Compound, Method, Remark, Result
Os(0001) on ZrC(001) (rock salt structure), r²SCAN+rVV10, -, work of separation W_sep 3.34 J m-2; W_adh (upper limit 2 × metal surface energy) 3.34 J m-2; wetting angle θ 95 degrees; interface spacing 1.54 Å
K(110)/TiAl-terminated Ti3AlN(001) (antiperovskite structure) interface, r²SCAN+rVV10, -, work of separation W_sep 0.78 J m-2; W_adh (upper limit 2 × metal surface energy) 0.26 J m-2; wetting angle θ 0 degrees; interface spacing 3.22 Å
film of PaAs(100) (Fm-3m) on As2Te3(100) (C2/m), r²SCAN+rVV10, this method failed a lab check: work of separation, work of separation W_sep 0.58 J m-2
Pd(001)/Ga2O3(010) (β-gallia structure) interface, r²SCAN+rVV10, this method failed a lab check: a work of adhesion's change between two substrates, work of separation W_sep 1.83 J m-2; W_adh (upper limit 2 × metal surface energy) 1.83 J m-2; wetting angle θ 97 degrees
film of Al(100) (Fm-3m) on CrO2(100) (P4_2/mnm), r²SCAN+rVV10, -, work of separation W_sep 4.11 J m-2; smallest cross-interface atomic separation 1.77 Å; contact potential difference Φ(film) − Φ(substrate) -2.14 eV
Ag(001)/Ca-terminated CaSnO3(010) (orthorhombic perovskite structure) interface, r²SCAN+rVV10, this method failed a lab check: a work of adhesion's change between two substrates, work of separation W_sep 0.75 J m-2; W_adh (upper limit 2 × metal surface energy) 0.75 J m-2; wetting angle θ 115 degrees
film of TaN(10-10) (P-6m2) on LiC(101) (Immm), r²SCAN+rVV10, this method failed a lab check: work of separation, work of separation W_sep 0.37 J m-2
film of Nb3Si2(100) (P4/mbm) on AuSn4(110) (Ccce), r²SCAN+rVV10, -, work of separation W_sep 2.67 J m-2; smallest cross-interface atomic separation 2.62 Å; contact potential difference Φ(film) − Φ(substrate) -0.84 eV
film of SiGe(110) (F-43m) on AgGaS2(101) (I-42d), r²SCAN+rVV10, -, work of separation W_sep 1.23 J m-2; smallest cross-interface atomic separation 2.24 Å; dipole potential step across the interface 0.07 eV
film of AuSn(10-11) (P6_3/mmc) on AlGaAs2(100) (P-4m2) [zincblende (110)], r²SCAN+rVV10, this method failed a lab check: work of separation, work of separation W_sep 1.07 J m-2
P63mc InN(11-20) on I4/mcm RbN3(112), r²SCAN+rVV10, -, work of separation W_sep 0.56 J m-2; smallest cross-interface atomic separation 2.37 Å; dipole potential step across the interface 1.85 eV
film of Pd(110) (Fm-3m) on YScO3(100) (Pnma), r²SCAN+rVV10, this method failed a lab check: work of separation, work of separation W_sep 1.70 J m-2
film of FePd(001) (P4/mmm) on SnF3(100) (Fm-3m), r²SCAN+rVV10, this method failed a lab check: work of separation, work of separation W_sep 1.93 J m-2
film of Co2B(211) (I4/mcm) on TbHg(100) (Pm-3m), r²SCAN+rVV10, -, work of separation W_sep 3.98 J m-2; smallest cross-interface atomic separation 2.57 Å; contact potential difference Φ(film) − Φ(substrate) 1.59 eV
film of RuAl(110) (Pm-3m) on Yb(110) (Fm-3m), r²SCAN+rVV10, -, work of separation W_sep 2.88 J m-2; smallest cross-interface atomic separation 2.69 Å
P63/mmc Zr(0001) on Aem2 Bi2TeO5(100), r²SCAN+rVV10, this method failed a lab check: work of separation, work of separation W_sep 5.19 J m-2